Computed values

formula	symmetry	system	theory	result
Ag4TiS4	I-42m	-	r2SCAN meta-GGA	Ti–S nearest-neighbor distance 2.31 angstrom; Ag–S nearest-neighbor distance 2.54 angstrom
Y5Mo2O12	Pmn21	at 600 K	r2SCAN+U	percentage ratio of third-order to harmonic forces under classical thermal sampling 22; four-phonon percentage of the total scattering rate of heat-carrying phonons 10; percent of lattice heat conduction due to interband phonon tunneling 33